When a 2D sheet of BaO4Sn3 (with the lattice vectors of PbSn3O4) is calculated with DFT-PBEsol (remark: doubtful), the IP is 5.5 eV.